crystal & system & theory & remark & transition level above valence band of amorphous Hf0.5Zr0.5O2 (+2/+1) [eV] \\
\hline
vacant O site near the boundary between non-crystalline Hf$_{0.5}$Zr$_{0.5}$O$_2$ and non-crystalline SiO$_2$ & d = 2.7 Å from interface 1 into a-Hf$_{0.5}$Zr$_{0.5}$O$_2$, first shell 2 Hf / 1 Zr & TASK & one site in one model; a metastable level in HSE06; the glass itself may hold the carrier; includes a wider rearrangement of the stack; not converged with the cell's size; a lower structure may be missing; the same calculation in HSE06 missed its lab check & 4.44 \\